DFT results

a-Al2O3 on a-SiO2, O atom (bonded to 2 Si at 1.61 to 1.63 Å with an angle of 151°; 3.6 Å from the defect's centre; 5.4 Å into the amorphous SiO2 from the interface) at interstitial H (charge +1; 3.3 Å into the amorphous SiO2 from the interface) in a stack / PBEsol ΔSCF on HSE06 geometries (remark: atoms' shifts narrowly missed their lab check; one small model of the interface; includes this model's interface dipole) / oxygen 1s binding energy minus its average over the interior of the amorphous Al2O3 lacking the defect: 1.20 eV / O 1s initial-state shift with respect to the average binding energy in the interior of the amorphous Al2O3 without the defect: 0.66 eV / screening contribution to the O 1s binding-energy shift with respect to the average inside the a-Al2O3 without the defect: 0.54 eV
amorphous InGaO_x (In/Ga = 1/5), O atom (neighbours Ga at 1.84 Å (which has 5 O), Ga at 1.88 Å (4 O), Ga at 2.05 Å (4 O); 2.45 Å from the defect) at an O vacancy with one H 2.2 Å away (charge -1; as H on metal; the missing O was bonded to 3 Ga; the metals nearest to the vacant site are Ga at 1.5 Å, Ga at 1.6 Å, Ga at 2.2 Å, In at 3.2 Å and Ga at 3.4 Å) / LAK ΔSCF on r²SCAN geometries (remark: not checked against measurements; a learned potential made the glass; metals trap two of the electrons, and in HSE06 such forms are almost never as stable as charge +1; without the cell's charged background, about 0.2 eV higher per unit of positive charge) / O 1s core-level binding energy shift relative to the O average in the defect-free film: -0.14 eV
amorphous multicomponent oxide with In, Ga and Zn cations in a mole ratio of 1:3:2, O atom (of a hydroxyl; neighbours Zn at 2.00 Å (which has 4 O), Ga at 2.14 Å (5 O), In at 2.46 Å (6 O); H at 0.970 Å; 0.97 Å from the defect) at interstitial H (charge -1; as a hydroxyl; nearest metals Zn at 2.7 Å, Ga at 2.7 Å, Ga at 2.9 Å, In at 2.9 Å and Ga at 3.2 Å) / HSE06 ΔSCF on r²SCAN geometries (remark: a learned potential made the glass; metals trap two of the electrons, and in HSE06 such forms are almost never as stable as charge +1; without the cell's charged background, about 0.2 eV higher per unit of positive charge) / O 1s core-level binding energy shift relative to the O average in the defect-free film: 0.90 eV
amorphous Al2O3 on amorphous InGaZnO4, O atom (bonded to 1 H at 0.97 Å, 1 Zn at 2.04 Å and 2 In at 2.27 to 2.36 Å; bonded to the added H; 7.0 Å into the amorphous InGaZnO4 from the interface) at an O vacancy with added 2 H (charge +4; 6.3 Å into the amorphous InGaZnO4 from the interface) in a stack / r²SCAN ΔSCF on HSE06 geometries (remark: atoms' shifts narrowly missed their lab check; one small model of the interface; includes a wider rearrangement of the stack; an unsure alignment; the passivant doesn't stay bonded at the defect) / oxygen 1s binding energy minus its average over the interior of the amorphous InGaZnO4 lacking the defect: 2.09 eV
Al2O3 on the As-terminated In0.5Ga0.5As(001) surface, O atom (bonded to 2 Al at 1.69 to 1.70 Å with an angle of 137°; 3.1 Å from the defect's centre; 1.4 Å into the amorphous Al2O3 from the interface) at an O vacancy (charge 0; 1.0 Å into the amorphous Al2O3 from the interface) in a stack / r²SCAN ΔSCF on HSE06 geometries (remark: atoms' shifts narrowly missed their lab check; one small model of the interface; the alloy is an ordered stand-in; includes a wider rearrangement of the stack) / O 1s binding energy shift with respect to the same atom without the defect: -1.87 eV
Ru(0001)/amorphous SiO2/Ru(0001) with an excess of 1.1 O atoms nm⁻², O atom (bonded to 1 Si at 1.57 Å and 1 La at 2.19 Å with an angle of 148°; bonded to the added La; 3.7 Å into the amorphous SiO2 from the electrode's outer plane) at La on Si's site (2.8 Å into the amorphous SiO2 from the electrode's outer plane) in a stack / PBEsol ΔSCF on r²SCAN geometries (remark: atoms' shifts narrowly missed their lab check; one small model of the interface) / O 1s binding energy shift with respect to the same atom without the defect: -1.86 eV / contribution of initial-state effects to the oxygen 1s XPS shift compared with the same atom without the defect: -1.34 eV / final-state (screening) contribution to the O 1s binding energy shift relative to the same atom in the defect-free structure: -0.52 eV
Al2O3/4H-SiC(0001) interface, O atom (bonded to 4 Al at 1.84 to 2.20 Å; 4.3 Å from the defect's centre; 3.1 Å into the amorphous Al2O3 from the interface at the Si face (0001) of 4H-SiC) at an O vacancy (charge +2; 5.3 Å into the amorphous Al2O3 from the interface at the C face (000-1) of 4H-SiC) in a stack / PBEsol ΔSCF on HSE06 geometries (remark: atoms' shifts narrowly missed their lab check; one small model of the interface; includes a wider rearrangement of the stack; not converged with the cell's size) / O 1s binding energy shift with respect to the same atom without the defect: 1.52 eV / contribution of initial-state effects to the oxygen 1s XPS shift compared with the same atom without the defect: 1.76 eV
amorphous multicomponent oxide with In, Ga and Zn cations in a mole ratio of 3:2:1, O atom (neighbours Ga at 1.88 Å (which has 4 O), Ga at 1.95 Å (3 O), Zn at 2.01 Å (5 O), In at 2.32 Å (5 O); 2.52 Å from the defect) at an O vacancy (charge 0; the missing O was bonded to 2 In, 1 Ga and 1 Zn; nearest metals Zn at 1.5 Å, Ga at 1.7 Å, In at 2.2 Å, In at 2.7 Å and In at 3.2 Å) / LAK ΔSCF on r²SCAN geometries (remark: not checked against measurements; a learned potential made the glass) / O 1s core-level binding energy shift relative to the O average in the defect-free film: 0.13 eV
rhombohedral perovskite LaAlO3, silicon atom occupying an aluminum lattice site neighboring a hydrogen interstitial (Si_Al–H_i), charge 0, atom: O with 1 Si at 1.72 Å and 4 La at 2.33 to 3.14 Å, 1.7 Å from the defect / HSE06 ΔSCF on r²SCAN geometries (remark: such values missed their lab check) / O 1s binding energy shift with respect to the pristine bulk: -0.44 eV
amorphous GaZnO_x (Ga/Zn = 2/1), O atom (of a hydroxyl; neighbours Ga at 1.90 Å (which has 4 O), Ga at 1.93 Å (4 O); H at 1.000 Å; 1.0 Å from the defect) at interstitial H (charge +1; as a hydroxyl; nearest metals Ga at 2.4 Å, Zn at 2.5 Å, Ga at 2.5 Å, Ga at 2.6 Å and Zn at 3.3 Å) / r²SCAN ΔSCF (remark: a learned potential made the glass; without the cell's charged background, about 0.2 eV higher per unit of positive charge) / O 1s core-level binding energy shift relative to the O average in the defect-free film: 1.90 eV
m-phase HfO2(001) on an amorphous SiO2 layer, O atom (bonded to 2 Hf at 1.90 to 1.99 Å with an angle of 116°; 3.6 Å from the defect's centre; 0.2 Å into the monoclinic HfO2 from the interface) at Y on Hf's site (charge -1; 0.9 Å into the monoclinic HfO2 from the interface) in a stack / r²SCAN ΔSCF on HSE06 geometries (remark: atoms' shifts narrowly missed their lab check; one small model of the interface) / ΔBE of O 1s (reference: mean line inside monoclinic HfO2, defect absent): -1.24 eV
bixbyite In2O3, hafnium atom occupying an indium lattice site neighboring a magnesium atom occupying an indium lattice site (Hf_In–Mg_In), charge 0, on the In site with 6 O at 2.13 to 2.23 Å and the In site with 6 O at 2.18 Å, atom: O with 1 Hf at 2.12 Å, 2 In at 2.13 to 2.21 Å and 1 Mg at 2.20 Å, 2.1 Å from the defect / r²SCAN ΔSCF (remark: such values missed their lab check) / O 1s binding energy shift with respect to the pristine bulk: -0.06 eV / O 1s initial-state CLS vs. defect-free bulk: -0.30 eV / final-state contribution to the O 1s core-level shift relative to the perfect crystal: 0.24 eV
clean, distorted cubic TaN(100) surface, O atom (bonded to H and C, and to Ta of the surface) of intact adsorbed CF3COOH, coverage 0.65 per nm² / PBEsol ΔSCF on r²SCAN+rVV10 geometries (remark: not checked against measurements; the thin slab distorts; the surface is metastable, as it has a lower form; the slab is probably too thin, so it may be 0.4 eV off) / O 1s BE shift (adsorbate-free surface WF added, ref. O bound to H and C in CF3COOH gas): -4.57 eV
amorphous HfO2 on amorphous Al2O3, O atom (bonded to 3 Al at 1.76 to 1.79 Å; 4.6 Å from the defect's centre; 3.4 Å into the amorphous Al2O3 from the interface) at an O vacancy (charge 0; 5.1 Å into the amorphous Al2O3 from the interface) in a stack / HSE06 ΔSCF (remark: atoms' shifts narrowly missed their lab check; one small model of the interface) / oxygen 1s binding energy minus its average over the interior of the amorphous Al2O3 lacking the defect: -0.18 eV
amorphous Al2O3 on β-Ga2O3(-201), O atom (bonded to 4 Ga at 1.90 to 2.19 Å; 4.8 Å from the defect's centre; 3.5 Å into the β-Ga2O3 from the interface) at an O vacancy (charge +2; 3.1 Å into the β-Ga2O3 from the interface) in a stack / PBEsol ΔSCF on HSE06 geometries (remark: atoms' shifts narrowly missed their lab check; one small model of the interface; the glass has partly ordered) / O 1s binding energy shift with respect to the same atom without the defect: 0.51 eV / contribution of initial-state effects to the oxygen 1s XPS shift compared with the same atom without the defect: 0.73 eV / final-state (screening) contribution to the O 1s binding energy shift relative to the same atom in the defect-free structure: -0.22 eV
amorphous GaZnO_x (Ga/Zn = 1/5), O atom (neighbours Ga at 1.82 Å (which has 4 O), Zn at 1.97 Å (4 O), Zn at 2.04 Å (4 O), Zn at 2.07 Å (4 O)), defect-free, quenched sample 5 / r²SCAN ΔSCF (remark: not checked against measurements; a learned potential made the glass) / O 1s core-level binding energy shift relative to the O average in the defect-free film: 0.42 eV
α-cristobalite SiO2 (101) with silanol number α_OH = 4.9 nm⁻² (single silanols), O atom (in C2H6O2Sb; bonded to H and Sb; accepting an H bond from O, donating an H bond to O) of the adsorbed product of the step O-Sb(OEt)2* + H2O → O-Sb(OH)(OEt)* + EtOH (earlier: Sb(OEt)3 binds at O-H and loses OEt as EtOH), coverage 0.61 per nm² / HSE06 ΔSCF on r²SCAN+rVV10 geometries (remark: not checked against measurements; the product may have lower forms; less sure, as electrons probably drifted into a level that the hole pulls down) / ΔBE(O 1s) vs. gas-phase H2O (reference O bonded to 2 H): -2.11 eV
amorphous Ga-Zn oxide (Ga:Zn = 5:1), O atom (neighbours Ga at 1.82 Å (which has 4 O), Ga at 1.86 Å (4 O), Zn at 2.03 Å (4 O)), defect-free, quenched sample 8 / HSE06 ΔSCF on r²SCAN geometries (remark: not checked against measurements; a learned potential made the glass) / O 1s core-level binding energy shift relative to the O average in the defect-free film: 0.11 eV
amorphous multicomponent oxide with In, Ga and Zn cations in a mole ratio of 2:1:3, O atom (of a hydroxyl; neighbours Zn at 1.99 Å (which has 4 O), Zn at 2.13 Å (4 O), Zn at 2.16 Å (5 O); H at 0.987 Å; 0.99 Å from the defect) at interstitial H (charge +1; as a hydroxyl; nearest metals Zn at 2.3 Å, Zn at 2.5 Å, Zn at 2.5 Å, Zn at 2.6 Å and Ga at 2.8 Å) / HSE06 ΔSCF on r²SCAN geometries (remark: a learned potential made the glass; without the cell's charged background, about 0.2 eV higher per unit of positive charge) / O 1s core-level binding energy shift relative to the O average in the defect-free film: 1.47 eV
HfO2/SiO2 on Si(001), O atom (bonded to 2 Si at 1.62 to 1.63 Å with an angle of 139°; 2.9 Å from the defect's centre; 0.7 Å into the amorphous SiO2 from the Si/SiO2 interface at the channel's upper face) at a Si dangling bond (backed by two Si and one O) with added SH (charge 0; at the Si/SiO2 interface at the channel's upper face) in a stack / HSE06 ΔSCF (remark: atoms' shifts narrowly missed their lab check; one small model of the interface) / O 1s binding energy shift with respect to the same atom without the defect: 0.08 eV
hexagonal BN, carbon atom occupying a nitrogen lattice site neighboring an oxygen atom occupying a nitrogen lattice site (C_N–O_N), at the measured lattice, charge 0, atom: O with 3 B at 1.45 to 1.54 Å, part of the defect / r²SCAN ΔSCF (remark: such values missed their lab check) / O 1s core-level shift with respect to O_N in the +1 charge state: -1.43 eV / initial-state contribution to the O 1s core-level shift relative to substitutional O on the N site in charge state +1: -1.38 eV / final-state component of the O 1s CLS (vs. O_N with q = +1): -0.05 eV
amorphous multicomponent oxide with In, Ga and Zn cations in a mole ratio of 10:1:1, O atom (neighbours Zn at 1.99 Å (which has 4 O), In at 2.10 Å (6 O), In at 2.11 Å (6 O), In at 2.21 Å (4 O); 2.76 Å from the defect) at an O vacancy holding one H (charge -1; as H on metal; the missing O was bonded to 4 In; nearest metals In at 2.0 Å, In at 2.0 Å, In at 2.5 Å, In at 2.5 Å and Zn at 3.4 Å) / HSE06 ΔSCF on r²SCAN geometries (remark: not checked against measurements; a learned potential made the glass; it may ionize in a larger cell; metals trap two of the electrons, and in HSE06 such forms are almost never as stable as charge +1; without the cell's charged background, about 0.2 eV higher per unit of positive charge) / O 1s core-level binding energy shift relative to the O average in the defect-free film: -0.08 eV
amorphous multicomponent oxide with In, Ga and Zn cations in a mole ratio of 1:4:1, O atom (neighbours Ga at 1.84 Å (which has 4 O), Ga at 1.88 Å (5 O), Zn at 1.94 Å (5 O); 2.48 Å from the defect) at interstitial H (charge -1; as H on metal; nearest metals Ga at 1.7 Å, Ga at 1.8 Å, Ga at 2.7 Å, Ga at 2.9 Å and Zn at 3.2 Å) / HSE06 ΔSCF on r²SCAN geometries (remark: not checked against measurements; a learned potential made the glass; usually not the lowest form at this charge; without the cell's charged background, about 0.2 eV higher per unit of positive charge) / O 1s core-level binding energy shift relative to the O average in the defect-free film: -1.14 eV
amorphous GaZnO_x (Ga/Zn = 1/2), O atom (neighbours Zn at 1.93 Å (which has 3 O), Zn at 1.95 Å (4 O), Zn at 1.98 Å (5 O), Zn at 2.01 Å (4 O); 2.67 Å from the defect) at an O vacancy holding one H (charge -1; as H on metal; the missing O was bonded to 1 Ga and 3 Zn; nearest metals Zn at 1.8 Å, Zn at 1.9 Å, Ga at 2.3 Å, Zn at 2.4 Å and Zn at 3.3 Å) / r²SCAN ΔSCF (remark: not checked against measurements; a learned potential made the glass; metals trap two of the electrons, and in HSE06 such forms are almost never as stable as charge +1; includes a lasting rearrangement of the glass; without the cell's charged background, about 0.2 eV higher per unit of positive charge) / O 1s core-level binding energy shift relative to the O average in the defect-free film: -0.50 eV